Rh_4 cluster on the bare TiN(111) surface with Ti as the outermost layer, most favorable adsorption geometry found, cluster unreacted with the surface
functional: PBEsol
remark: the same calculation in r2SCAN+rVV10 missed its lab check; includes a change of the slab's own moment; a larger cell may hold a lower, longer shape; the slab's magnetism may be an artefact
energy gain per atom on clustering of isolated adatoms (positive if clustering is favorable): 0.11 eV
energy to remove one atom from the cluster as an isolated adatom: 0.13 eV
energy per metal atom referenced to the bulk phase of the metal: -0.52 eV
Eb/n relative to isolated gas-phase atoms (positive = bound): 7.19 eV
ΔE of fission into supported clusters of size 2 and 2: 0.24 eV